crystal  symmetry  case  method  mean tensile surface stress (τ11 + τ22)/2 [N/m]
In1 La1 Rh1(10-10) slab  P-62m  outermost layer La, subsurface Rh  r²SCAN  1.0
Mn1 Si1 Y1(102) slab  P4/nmm  outermost layer Si, subsurface Y and Mn  r²SCAN  0.6
As2 Cu1 O6(100) slab  C2/c  outermost layer O, subsurface O, As and O  r²SCAN  0.3
sylvanite AgAuTe4(102) slab  -  outermost layer 2 Te, subsurface AgAu  r2SCAN+rVV10  0.7
Ba1 P1 Pt2(116) slab  I41/amd  outermost layer a half layer of Pt, subsurface BaPtP  r2SCAN+rVV10  1.5
Zr2InN MAX phase(10-11) slab  -  outermost layer a half layer of N, subsurface In  r²SCAN  0.8
Al1 Mn1(100) slab  Pmma  outermost layer Al1 Mn1, subsurface Al1 Mn1  r²SCAN  0.5
C20H22CdN8O6  P-1  (012) surface, ending in H (out of CH) over H (out of CNH), C (out of C2N), H (out of CH), H, N (out of O2NH), H, C (out of CH), C, H (out of CH), H, O2H (out of O2NH), H, C (out of CH), CN (out of C2N), CN (out of CNH), CO, C, NH, C (out of CH) and CdC2H2  r2SCAN+rVV10  0.1
ordered Hf0.25Ti0.75N(201) slab  Cmmm  outermost layer HfTi3N4, subsurface HfTi3N4  r²SCAN  4.4
V3Sn  Pm-3n  (110) surface, ending in half a plane of Sn over 2 V  r²SCAN  2.6
Ge3 Ho3 Ru2(010) slab  Cmcm  outermost layer 2 Ho, subsurface 2 Ge  r²SCAN  0.8
Cu4 Te4 Ti1(001) slab  I-42m  outermost layer Cu, subsurface 2 Te  r²SCAN  -0.1
AuAl  P21/m  (110) surface, ending in Al over Al and 2 Au  r²SCAN  -0.1
Cd2 Hg1 Te3(010) slab  Cc  outermost layer HgCdTe2, subsurface Cd2Te2  r2SCAN+rVV10  0.3
Cu2 Hg1 Se4 Si1(110) slab  Pmn21  outermost layer HgSe, subsurface CuSe  r²SCAN  -0.3
Ag1 Bi1 P2 S6(01-1) slab  P-1  outermost layer S, subsurface S and 2 S  r2SCAN+rVV10  0.0